{"formula": "CaSnS₂", "sg": "#123", "xc": "vdW-DF3-opt2", "lowest Γ-point phonon frequency excluding acoustic modes (imaginary reported as negative) [cm-1]": 60.41}